Simulation summary

Calculations on HgZn4Te3S2 (space group P1) with DD-r2SCANH+SOC yield a calculated band gap of 1.88 eV.
With TPSSh, we obtain for ScYO₂S (space group P4mm, No. 99) a calculated band gap of 4.15 eV.
With GGA-PBEsol, we obtain for wurtzite BAs (space group P63mc) a calculated band gap of 1.01 eV. Measurements on BAs (zincblende, F-43m) find a band gap of 1.82 eV.
With DFT-LDA, we obtain for LiCaAs (space group P-6m2) a calculated band gap of 0.24 eV.
Calculations on thallium hexafluoroarsenate (space group R-3, No. 148) ((11-20) biaxial strain, ε = +1.5%) with GW (G0W0 from PBEsol) yield a calculated band gap of 8.77 eV.
With RS-DDH, we obtain for Al₃InP₂Sb₂ (space group Cm, No. 8) ((001) biaxial strain, ε = +2%) a calculated band gap of 1.52 eV.
Calculations on HfNa₂Rb₂Te₄ (space group C222, No. 21) with r2SCAN+D3(BJ) yield a calculated band gap of 2.23 eV.
Calculations on Zn₃Cd₂ (space group P-3m1, No. 164) (keeping the Au₂Zn₃ lattice) with HSE yield a calculated band gap of 0.00 eV.
Calculations on CsBaAs (space group P4/nmm) with HSE yield a calculated band gap of 1.34 eV.
With DSH, we obtain for TeSe3O8 (space group Ama2) (-2% uniaxial strain along [010]) a calculated band gap of 5.79 eV.
With DD-RSH-CAM, we obtain for Ca2SSe (space group R-3m) a calculated band gap of 3.69 eV.
Calculations on AlGa₃P₂As₂ (space group P3m1, No. 156) with PBEsol+D3(BJ) yield a calculated band gap of 1.03 eV.